DFT results

cubic titanium trialuminide; optPBE-vdW; near-Fermi-level density of states (DOS, window half-width ≈ 0.4 eV): 0.563 states/eV per atom
indium tantalate (space group C2/m), hafnium-on-tantalum substitution, sublattice concentration 1/6; GGA-PBEsol; calculated largest gap near E<sub>F</sub>: 3.354 eV; calculated HOMO-LUMO gap: 0.000 eV
CoRhW<sub>2</sub> (space group I4/mmm), ruthenium-on-cobalt substitution, sublattice concentration 1/8; r2SCAN meta-GGA; near-Fermi-level density of states (DOS, window half-width ≈ 0.4 eV): 0.562 states/eV per atom
Ba2GaSe (space group Cmcm), (001) surface, 9.1 Å film; vdW-DF-cx; near-Fermi-level density of states (DOS, window half-width ≈ 0.2 eV): 0.366 states/eV per atom